Simulation summary

| Crystal | Space group | System | Theory | Remark | Formation enthalpy [eV] |
|---|---|---|---|---|---|
| Ti4Ge3Si5 | C2 | neutral Ti vacancy (site 2 of 3), 36-atom cell, from the pure elements | PBEsol | - | 3.72 |
| Pb2SnTiO6 | R3m, #160 | neutral point defect V_Pb (site 2 of 2), 30-atom host supercell, chemical potentials taken from the elemental phases | rVV10 | doubtful: it includes the strain energy of another functional's geometry | 4.77 |
| Ca3ZnCu2O6 | P2/m | neutral H interstitial, 24-atom cell, from the pure elements | MACE-MPA-0 (machine-learned potential) | - | -0.05 |
| Ga2Al2PSb3 | R3m | neutral P vacancy, 32-atom cell, from the pure elements | LDA | doubtful: it includes the strain energy of another functional's geometry | 2.59 |
| ordered NbAs0.25P0.75 | C2, #5 | neutral point defect V_P (site 1 of 2), 32-atom host supercell, chemical potentials taken from the elemental phases | PBE | - | 4.29 |
| Pb2CdS2Se | P-3m1, #164 | neutral point defect V_Se, 24-atom host supercell, chemical potentials taken from the elemental phases | PBEsol | doubtful | 2.01 |
| InAl5N6 | Cm, #8 | neutral point defect V_N (site 6 of 6), 36-atom host supercell, chemical potentials taken from the elemental phases | PBEsol | - | 4.57 |
| In3As2Sb | I-4m2, #119 | neutral point defect V_As, 30-atom host supercell, chemical potentials taken from the elemental phases | r2SCAN | doubtful: it includes the strain energy of another functional's geometry | 2.79 |